Computed values

O on N's site next to O on N's site in wurtzite AlN (space group P63mc) (charge +1, spin 1/2, about Cs symmetry, nucleus: Al with 2 N at 1.88 to 1.91 Å and 2 O at 1.99 to 2.00 Å, with the most spin) was studied in DD-PBE0 on HSE06 geometries (remark: this charge is never the stable one; the isotropic part lacks core polarization), where its a_iso(²⁷Al) equals 432 MHz and its ²⁷Al anisotropic hyperfine constant b (A∥ = a + 2b) equals 21.5 MHz.
Within HSE06 hybrid DFT, a Mg–F defect pair (Mg_Al–F_O) in θ-aluminum(III) oxide (charge -1, spin 1/2, on the O site with 3 Al at a mean 1.83 Å and the Al site with 6 O at a mean 1.93 Å, about C1 symmetry, nucleus: Al with 4 O at 1.74 to 1.84 Å, 2.63 Å from the atom with the most spin) (remark: this charge is never the stable one; the isotropic part lacks core polarization) is found to have an a_iso(²⁷Al) of 161 MHz and a ²⁷Al anisotropic hyperfine constant b (A∥ = a + 2b) of 13.7 MHz.